At the ωB97M-V/C-PCM//B3LYP-D4 with no outer waters level, the aqueous equilibrium [Sn(H2PO4)(H2O)4]⁺ + H2PO4⁻ ⇌ [Sn(H2PO4)2(H2O)] + 3 H2O (ligand, in any protonation state: phosphate) (remark: the same calculation in ωB97M-V/SMD missed its lab check) shows a log10 of the binding constant at 25 °C of 11.9. According to ωB97M-V/SMD//B3LYP-D4 with no outer waters, [Au(C3H4N2)(H2O)]⁺(aq) + C3H4N2(aq) ⇌ [Au(C3H4N2)2]⁺(aq) + H2O (ligand, in any protonation state: pyrazole) (remark: this method missed its lab check; the method's mean absolute error on like measurements is 9.3 log units) has a log10 of the binding constant at 25 °C of 8.6 and a standard Gibbs energy of reaction at 25 °C of -49.3 kJ/mol. According to r²SCAN-D4/SMD//B3LYP-D4 with 12 explicit outer waters, the aqueous equilibrium [Ce(H2O)9]⁴⁺ + NO3⁻ ⇌ [Ce(NO3)(H2O)8]³⁺ + H2O (ligand, in any protonation state: nitrate) (remark: the same calculation in ωB97M-V/SMD missed its lab check; the method's mean absolute error on like measurements is 2.9 log units) has a log10 of the binding constant at 25 °C of 1.3. At the r²SCAN-D4/SMD//B3LYP-D4 with no outer waters level, the reaction [Pb(H3SiO4)(H2O)3]⁺ + H3SiO4⁻ ⇌ [Pb(H3SiO4)2(H2O)2] + H2O in water (ligand, in any protonation state: silicate) (remark: the same calculation in ωB97M-V/SMD missed its lab check; the method's mean absolute error on like measurements is 10.1 log units) shows a log10 of the binding constant at 25 °C of 9.7. At the r²SCAN-D4/SMD//B3LYP-D4 with no outer waters level, the aqueous equilibrium [Ga(C2H4NO2)2(H2O)2]⁺ + C2H4NO2⁻ ⇌ [Ga(C2H4NO2)3] + 2 H2O (ligand, in any protonation state: glycinate) (remark: the same calculation in ωB97M-V/SMD missed its lab check; the method's mean absolute error on like measurements is 10.1 log units) shows a log10 of the binding constant at 25 °C of 16.8. According to r²SCAN-D4/SMD//B3LYP-D4 with no outer waters, the binding of C3H2O4²⁻ to [Sn(C3H2O4)(H2O)2] in water to give [Sn(C3H2O4)2]²⁻ and 2 H2O (ligand, in any protonation state: malonate) (remark: the same calculation in ωB97M-V/SMD missed its lab check; the method's mean absolute error on like measurements is 10.1 log units) has a log10 of the binding constant at 25 °C of 11.8. According to r²SCAN-D4/SMD//B3LYP-D4 with no outer waters, the aqueous equilibrium [Bi(C6H4O2)(H2O)3]⁺ + C6H4O2²⁻ ⇌ [Bi(C6H4O2)2]⁻ + 3 H2O (ligand, in any protonation state: catecholate) (remark: the same calculation in ωB97M-V/SMD missed its lab check; the method's mean absolute error on like measurements is 10.1 log units) has a log10 of the binding constant at 25 °C of 31.2. At the r²SCAN-D4/SMD//B3LYP-D4 with 12 explicit outer waters level, the formation of the neutral complex [VO(C2O4)(H2O)3] from [VO(H2O)5]²⁺ and C2O4²⁻ with release of 2 H2O in aqueous solution (ligand, in any protonation state: oxalate) (remark: the same calculation in ωB97M-V/SMD missed its lab check; the method's mean absolute error on like measurements is 2.9 log units; a structure keeps a stray imaginary mode) shows a log10 of the binding constant at 25 °C of 12.0. According to r²SCAN-D4/SMD//B3LYP-D4 with 12 explicit outer waters, the aqueous equilibrium [Cu(H2O)6]²⁺ + C6H5O3⁻ ⇌ [Cu(C6H5O3)(H2O)4]⁺ + 2 H2O (ligand, in any protonation state: maltolate) (remark: the same calculation in ωB97M-V/SMD missed its lab check; the method's mean absolute error on like measurements is 2.9 log units) has a log10 of the binding constant at 25 °C of 10.7. According to ωB97M-V/SMD//B3LYP-D4 with no outer waters, the aqueous equilibrium [In(H2O)6]³⁺ + C3H6NO2⁻ ⇌ [In(C3H7NO2)(OH)(H2O)4]²⁺ + H2O (ligand, in any protonation state: L-alaninate) (remark: this method missed its lab check; the method's mean absolute error on like measurements is 9.3 log units) has a log10 of the binding constant at 25 °C of 18.1 and a standard Gibbs energy of reaction at 25 °C of -103.3 kJ/mol. At the ωB97M-V/SMD//B3LYP-D4 with no outer waters level, [Ga(H2O)6]³⁺(aq) + C5H10NO2S⁻(aq) ⇌ [Ga(C5H10NO2S)(H2O)4]²⁺(aq) + 2 H2O (ligand, in any protonation state: L-methioninate) (remark: this method missed its lab check; the method's mean absolute error on like measurements is 9.3 log units) shows a log10 of the binding constant at 25 °C of 21.7 and a standard Gibbs energy of reaction at 25 °C of -123.6 kJ/mol. According to ωB97M-V/SMD//B3LYP-D4 with no outer waters, the aqueous equilibrium [Ce(H2O)9]⁴⁺ + Br⁻ ⇌ [CeBr(H2O)8]³⁺ + H2O (remark: this method missed its lab check; the method's mean absolute error on like measurements is 9.3 log units) has a log10 of the binding constant at 25 °C of 6.1 and a standard Gibbs energy of reaction at 25 °C of -34.9 kJ/mol. According to r²SCAN-D4/SMD//B3LYP-D4 with 12 explicit outer waters, the formation of [La(H3SiO4)2(H2O)6]⁺ from [La(H3SiO4)(H2O)7]²⁺ and H3SiO4⁻ with release of H2O in aqueous solution (ligand, in any protonation state: silicate) (remark: the same calculation in ωB97M-V/SMD missed its lab check; the method's mean absolute error on like measurements is 2.9 log units) has a log10 of the binding constant at 25 °C of 0.7. At the ωB97M-V/C-PCM//B3LYP-D4 with no outer waters level, the solution equilibrium [La(C3H2O4)(H2O)8]^+ + C3H2O4^2- <=> [La(C3H2O4)2(H2O)7]^- + H2O (water as solvent) (ligand, in any protonation state: malonate) (remark: the same calculation in ωB97M-V/SMD missed its lab check) shows a log10 of the binding constant at 25 °C of 16.7. At the ωB97M-V/SMD//B3LYP-D4 with 12 explicit outer waters level, the reaction [Au(CH2N5)(H2O)] + CH2N5⁻ ⇌ [Au(CH2N5)2]⁻ + H2O in aqueous solution (ligand, in any protonation state: 5-aminotetrazolate) (remark: this method missed its lab check; the method's mean absolute error on like measurements is 2.5 log units) shows a log10 of the binding constant at 25 °C of 7.9 and a standard Gibbs energy of reaction at 25 °C of -45.2 kJ/mol.